orthorhombic CaY$_{2}$Se$_{3}$ (Immm, No. 71) by r2SCAN meta-GGA -> ε$_{2}$^inter(3 eV) 0.93, ε$_{2}$^inter(5 eV) 6.8
tetragonal NiCu$_{2}$Au (I$\bar{4}$m2, No. 119) by r2SCAN meta-GGA -> ε$_{2}$^inter(0.5 eV) 40, ε$_{2}$^inter(0.75 eV) 33, ε$_{2}$^inter(1 eV) 28, ε$_{2}$^inter(1.25 eV) 25, ε$_{2}$^inter(1.5 eV) 23, ε$_{2}$^inter(2 eV) 20
tetragonal YScMg (I4mm, No. 107) by r2SCAN meta-GGA -> ε$_{2}$^inter(0.5 eV) 60, ε$_{2}$^inter(0.75 eV) 40, ε$_{2}$^inter(1 eV) 30, ε$_{2}$^inter(1.25 eV) 23, ε$_{2}$^inter(1.5 eV) 17, ε$_{2}$^inter(2 eV) 22
Mg3Rh3Si8 (F-43m) by r2SCAN meta-GGA -> ε$_{2}$^inter(0.5 eV) 40, ε$_{2}$^inter(0.75 eV) 13, ε$_{2}$^inter(1 eV) 16, ε$_{2}$^inter(1.25 eV) 22, ε$_{2}$^inter(1.5 eV) 29, ε$_{2}$^inter(2 eV) 20
Pt3Sn (P63/mmc) by r2SCAN meta-GGA -> ε$_{2}$^inter(0.5 eV) 39, ε$_{2}$^inter(0.75 eV) 32, ε$_{2}$^inter(1 eV) 34, ε$_{2}$^inter(1.25 eV) 28, ε$_{2}$^inter(1.5 eV) 19, ε$_{2}$^inter(2 eV) 20
YIrCu4 (F-43m) by r2SCAN meta-GGA -> ε$_{2}$^inter(3 eV) 8.3, ε$_{2}$^inter(5 eV) 7.7
orthorhombic CaPd$_{2}$Al$_{3}$ (Cmcm, No. 63) by r2SCAN meta-GGA -> ε$_{2}$^inter(0.5 eV) 66, ε$_{2}$^inter(0.75 eV) 52, ε$_{2}$^inter(1 eV) 27, ε$_{2}$^inter(1.25 eV) 17, ε$_{2}$^inter(1.5 eV) 13, ε$_{2}$^inter(2 eV) 14
monoclinic TaPd$_{8}$Al$_{2}$ (C2/m, No. 12) by r2SCAN meta-GGA -> ε$_{2}$^inter(3 eV) 17, ε$_{2}$^inter(5 eV) 6.2
Mg4AuZn3 (R-3m) by r2SCAN meta-GGA -> ε$_{2}$^inter(3 eV) 6.9, ε$_{2}$^inter(5 eV) 2.0
monoclinic BaMg$_{3}$Ag$_{2}$ (C2/m, No. 12) by r2SCAN meta-GGA -> ε$_{2}$^inter(0.5 eV) 120, ε$_{2}$^inter(0.75 eV) 60, ε$_{2}$^inter(1 eV) 34, ε$_{2}$^inter(1.25 eV) 24, ε$_{2}$^inter(1.5 eV) 17, ε$_{2}$^inter(2 eV) 8.9
tetragonal Ba$_{2}$Pd$_{3}$PtIn$_{4}$ (P$\bar{4}$m2, No. 115) by r2SCAN meta-GGA -> ε$_{2}$^inter(0.5 eV) 68, ε$_{2}$^inter(0.75 eV) 41, ε$_{2}$^inter(1 eV) 36, ε$_{2}$^inter(1.25 eV) 28, ε$_{2}$^inter(1.5 eV) 22, ε$_{2}$^inter(2 eV) 12
Zr4GaSn (P4/mcc) by r2SCAN meta-GGA -> ε$_{2}$^inter(3 eV) 13, ε$_{2}$^inter(5 eV) 9.6
Mg3Ni4As4 (Immm) by r2SCAN meta-GGA -> ε$_{2}$^inter(0.5 eV) 27, ε$_{2}$^inter(0.75 eV) 24, ε$_{2}$^inter(1 eV) 18, ε$_{2}$^inter(1.25 eV) 17, ε$_{2}$^inter(1.5 eV) 19, ε$_{2}$^inter(2 eV) 14
Pt2 Si2 Sm1 (P4/nmm, No. 129) by r2SCAN meta-GGA -> ε$_{2}$^inter(3 eV) 9.9, ε$_{2}$^inter(5 eV) 9.0
monoclinic Cs$_{2}$Tl$_{2}$Te$_{2}$Se (C2/m, No. 12) by r2SCAN+rVV10 -> ε$_{2}$^inter(3 eV) 4.6, ε$_{2}$^inter(5 eV) 7.1
Mg3Pt4Al (P4/mmm) by r2SCAN meta-GGA -> ε$_{2}$^inter(0.5 eV) 75, ε$_{2}$^inter(0.75 eV) 51, ε$_{2}$^inter(1 eV) 26, ε$_{2}$^inter(1.25 eV) 22, ε$_{2}$^inter(1.5 eV) 19, ε$_{2}$^inter(2 eV) 14